| compound | case | method | result |
|---|---|---|---|
| double perovskite NaCa2IO6 | partner: Ag(001), face: (0 0 1) | r²SCAN+rVV10 | interfacial adhesion work W_adh with Ag(001) at the r²SCAN+rVV10 level 0.65 J/m2; adhesion-to-cohesion ratio for contact with silver (001) at the r²SCAN-rVV10 level 0.25; Ag(001) interface energy σ_int from r2SCAN+rVV10 2.03 J/m2 |
| wolframite-type scandium tantalate | - | r²SCAN+rVV10 | interfacial adhesion work W_adh with Ag(001) at the r²SCAN+rVV10 level 0.68 J/m2; Ag(001) interface energy σ_int from r2SCAN+rVV10 1.84 J/m2; adhesion-to-cohesion ratio for contact with silver (001) at the r²SCAN-rVV10 level 0.27 |